DFT results

## SiBr4 (P21/c), at 0.5 GPa
PBE0@PBE results
calculated Eg: 6.13 eV

## hexagonal Mn2BiCl (P-6m2, #187)
HSE06 results
remark: doubtful: the gap is so narrow that the bands may be crossed or inverted
calculated Eg: 0.07 eV

## tetragonal ordered In0.5Al0.5Sb (P-4m2, #115), (001) biaxial strain, ε = -0.75%
LDA results
calculated Eg: 0.58 eV

## tetragonal LaInN2 (P4/mmm, #123), P = 6 GPa
WC results
calculated Eg: 0.00 eV

## orthorhombic ZrTaSiGe (Pmmm, #47)
optB88-vdW results
calculated Eg: 0.00 eV

## tetragonal Cu6TaNbTe8 (P-42m, #111), (110) biaxial strain, ε = +1.6%
PBE results
calculated Eg: 0.98 eV

## AlN, sheared by +3.38% between the [1-100] and [0001] axes
GW (G0W0@PBE) results
calculated Eg: 5.59 eV
lab value: unstrained AlN (wurtzite, P63mc): band gap 6.2 eV (298 K)

## Cd2SeTe (P3m1)
HSE06@PBE results
calculated Eg: 0.81 eV

## rhombohedral ZnGePAs (R3m, #160), P = 2 GPa
PBE+D3 results
calculated Eg: 0.00 eV

## WSe2, two-dimensional structure
HSE06 results
calculated Eg: 2.01 eV

## orthorhombic SnTeO4 (Cmmm, #65), P = 10 GPa
PBE results
calculated Eg: 0.60 eV

## Re3SnC (Pm-3m)
PBE results
calculated Eg: 0.00 eV